## GaN, interstitial H atom paired with P at the N position, charge 0, spin 1/2, about Cs symmetry, nucleus: Ga with 4 N at 1.91 to 1.96 Å, 4.21 Å from the atom with the most spin, mean of 2 alike
DD-PBE0 on HSE06 geometries results
remark: this charge is never the stable one; the isotropic part lacks core polarization
⁶⁹Ga isotropic hyperfine coupling: 36.0 MHz
Ga-69 dipolar hyperfine constant A_dip (A∥ = A_iso + 2A_dip): 2.31 MHz

## β-Ga2O3 (space group C2/m, #12), Ga vacancy defect paired with Ge at the Ga position, charge -1, spin 1/2, on the Ga site with 4 O at a mean 1.84 Å and the Ga site with 4 O at a mean 1.84 Å, about Cs symmetry, nucleus: Ga with 6 O at 1.91 to 2.05 Å, 2.05 Å from the atom with the most spin, mean of 2 alike
r²SCAN on HSE06 geometries results
remark: this charge is never the stable one; the isotropic part lacks core polarization; in a test radical the isotropic part was over 25% off the all-electron value
⁶⁹Ga isotropic hyperfine coupling: -89.2 MHz
Ga-69 dipolar hyperfine constant A_dip (A∥ = A_iso + 2A_dip): 0.92 MHz

## InGaZnO4 (space group P2/m), W on In's site next to a vacancy of Ga, Ga and Zn ordered in rows, charge +2, spin 1, on the In site with 6 O at a mean 2.19 Å, about C1 symmetry, nucleus: Ga with 5 O at 1.86 to 2.17 Å, 4.01 Å from the atom with the most spin
PBEsol on HSE06 geometries results
remark: the isotropic part lacks core polarization
⁶⁹Ga isotropic hyperfine coupling: -40.8 MHz
Ga-69 dipolar hyperfine constant A_dip (A∥ = A_iso + 2A_dip): -0.27 MHz

## GaAs, interstitial N atom, charge 0, spin 1/2, about C2v symmetry, nucleus: Ga with 4 As at 2.46 to 2.49 Å, 6.28 Å from the atom with the most spin, mean of 2 alike
PBEsol on HSE06 geometries results
remark: the isotropic part lacks core polarization
⁶⁹Ga isotropic hyperfine coupling: 34.0 MHz
Ga-69 dipolar hyperfine constant A_dip (A∥ = A_iso + 2A_dip): 2.35 MHz